Simulation summary

- gaseous WF6(SMe2), name: (dimethyl sulfide)hexafluorotungsten: G0W0@ωB97X-D3(BJ)//ωB97X-D3(BJ) (remark: not checked against measurements) binding energy of occupied level 7 (counted from the highest, with levels of like energy grouped) 14.8 eV, binding energy of occupied level 8 (counted from the highest, with levels of like energy grouped) 15.2 eV, binding energy of occupied level 9 (counted from the highest, with levels of like energy grouped) 15.5 eV, binding energy of occupied level 10 (counted from the highest, with levels of like energy grouped) 15.5 eV, binding energy of occupied level 11 (counted from the highest, with levels of like energy grouped) 15.7 eV, binding energy of occupied level 12 (counted from the highest, with levels of like energy grouped) 16.1 eV
- gaseous Si(iBu)Cl2, name: dichloro(isobutyl)silicon: G0W0@ωB97X-D3(BJ)//ωB97X-D3(BJ) (remark: not checked against measurements) binding energy of occupied level 7 (counted from the highest, with levels of like energy grouped) 12.7 eV, binding energy of occupied level 8 (counted from the highest, with levels of like energy grouped) 12.7 eV, binding energy of occupied level 9 (counted from the highest, with levels of like energy grouped) 13.1 eV, binding energy of occupied level 10 (counted from the highest, with levels of like energy grouped) 13.3 eV, binding energy of occupied level 11 (counted from the highest, with levels of like energy grouped) 13.8 eV, binding energy of occupied level 12 (counted from the highest, with levels of like energy grouped) 14.1 eV
- gaseous BF2(OH2), name: aquadifluoroboron: G0W0@ωB97X-D3(BJ)//ωB97X-D3(BJ) (remark: not checked against measurements) binding energy of occupied level 7 (counted from the highest, with levels of like energy grouped) 15.9 eV, binding energy of occupied level 8 (counted from the highest, with levels of like energy grouped) 16.3 eV, binding energy of occupied level 9 (counted from the highest, with levels of like energy grouped) 16.9 eV, binding energy of occupied level 10 (counted from the highest, with levels of like energy grouped) 17.8 eV, binding energy of occupied level 11 (counted from the highest, with levels of like energy grouped) 18.0 eV, binding energy of occupied level 12 (counted from the highest, with levels of like energy grouped) 19.6 eV
- gaseous La(NMe2)2(OH), name: bis(dimethylamido)(hydroxo)lanthanum: G0W0@ωB97X-D3(BJ)//ωB97X-D3(BJ) (remark: not checked against measurements) binding energy of occupied level 7 (counted from the highest, with levels of like energy grouped) 12.4 eV, binding energy of occupied level 8 (counted from the highest, with levels of like energy grouped) 12.7 eV, binding energy of occupied level 9 (counted from the highest, with levels of like energy grouped) 13.4 eV, binding energy of occupied level 10 (counted from the highest, with levels of like energy grouped) 14.2 eV, binding energy of occupied level 11 (counted from the highest, with levels of like energy grouped) 14.6 eV, binding energy of occupied level 12 (counted from the highest, with levels of like energy grouped) 14.8 eV
- gaseous Nb(NEt2), name: (diethylamido)niobium: G0W0@ωB97X-D3(BJ)//ωB97X-D3(BJ) (remark: not checked against measurements) binding energy of occupied level 7 (counted from the highest, with levels of like energy grouped) 13.1 eV, binding energy of occupied level 8 (counted from the highest, with levels of like energy grouped) 13.5 eV, binding energy of occupied level 9 (counted from the highest, with levels of like energy grouped) 14.3 eV, binding energy of occupied level 10 (counted from the highest, with levels of like energy grouped) 15.6 eV, binding energy of occupied level 11 (counted from the highest, with levels of like energy grouped) 15.9 eV, binding energy of occupied level 12 (counted from the highest, with levels of like energy grouped) 18.8 eV
- gaseous W(SiMe3)F5, name: pentafluoro(trimethylsilyl)tungsten: G0W0@ωB97X-D3(BJ)//ωB97X-D3(BJ) (remark: not checked against measurements) binding energy of occupied level 7 (counted from the highest, with levels of like energy grouped) 14.4 eV, binding energy of occupied level 8 (counted from the highest, with levels of like energy grouped) 14.7 eV, binding energy of occupied level 9 (counted from the highest, with levels of like energy grouped) 14.9 eV, binding energy of occupied level 10 (counted from the highest, with levels of like energy grouped) 14.9 eV, binding energy of occupied level 11 (counted from the highest, with levels of like energy grouped) 15.2 eV, binding energy of occupied level 12 (counted from the highest, with levels of like energy grouped) 15.5 eV
- gaseous Ru(CO)2, name: dicarbonylruthenium: G0W0@ωB97X-D3(BJ)//ωB97X-D3(BJ) (remark: not checked against measurements) binding energy of occupied level 7 (counted from the highest, with levels of like energy grouped) 15.7 eV, binding energy of occupied level 8 (counted from the highest, with levels of like energy grouped) 18.4 eV, binding energy of occupied level 9 (counted from the highest, with levels of like energy grouped) 33.9 eV
- gaseous SiHBr2, name: dibromosilyl radical: G0W0@ωB97X-D3(BJ)//ωB97X-D3(BJ) (remark: not checked against measurements) binding energy of occupied level 7 (counted from the highest, with levels of like energy grouped) 13.5 eV, binding energy of occupied level 8 (counted from the highest, with levels of like energy grouped) 13.8 eV, binding energy of occupied level 9 (counted from the highest, with levels of like energy grouped) 17.1 eV, binding energy of occupied level 10 (counted from the highest, with levels of like energy grouped) 17.7 eV, binding energy of occupied level 11 (counted from the highest, with levels of like energy grouped) 24.4 eV, binding energy of occupied level 12 (counted from the highest, with levels of like energy grouped) 25.0 eV
- gaseous CH2ClI, name: chloroiodomethane: G0W0@ωB97X-D3(BJ)//ωB97X-D3(BJ) (remark: not checked against measurements) binding energy of occupied level 7 (counted from the highest, with levels of like energy grouped) 20.6 eV, binding energy of occupied level 8 (counted from the highest, with levels of like energy grouped) 23.1 eV, binding energy of occupied level 9 (counted from the highest, with levels of like energy grouped) 27.0 eV
- gaseous CH2Cl, name: chloromethyl radical: G0W0@ωB97X-D3(BJ)//ωB97X-D3(BJ) (remark: not checked against measurements) binding energy of occupied level 7 (counted from the highest, with levels of like energy grouped) 21.0 eV, binding energy of occupied level 8 (counted from the highest, with levels of like energy grouped) 22.0 eV, binding energy of occupied level 9 (counted from the highest, with levels of like energy grouped) 27.1 eV
- gaseous SFBr, name: bromofluorosulfur: G0W0@ωB97X-D3(BJ)//ωB97X-D3(BJ) (remark: not checked against measurements) binding energy of occupied level 7 (counted from the highest, with levels of like energy grouped) 22.5 eV, binding energy of occupied level 8 (counted from the highest, with levels of like energy grouped) 26.3 eV, binding energy of occupied level 9 (counted from the highest, with levels of like energy grouped) 38.1 eV
- gaseous IrCp2, name: bis(cyclopentadienyl)iridium: G0W0@ωB97X-D3(BJ)//ωB97X-D3(BJ) (remark: not checked against measurements) binding energy of occupied level 7 (counted from the highest, with levels of like energy grouped) 8.7 eV, binding energy of occupied level 8 (counted from the highest, with levels of like energy grouped) 8.9 eV, binding energy of occupied level 9 (counted from the highest, with levels of like energy grouped) 9.9 eV, binding energy of occupied level 10 (counted from the highest, with levels of like energy grouped) 10.5 eV, binding energy of occupied level 11 (counted from the highest, with levels of like energy grouped) 10.7 eV, binding energy of occupied level 12 (counted from the highest, with levels of like energy grouped) 12.4 eV